Computed values

scandium selenite (Sc2(SeO3)3) (#176) / r2SCAN meta-GGA / bulk modulus B_0 20 GPa
TiCo2Ir (#123) / r2SCAN meta-GGA / bulk modulus B_0 214 GPa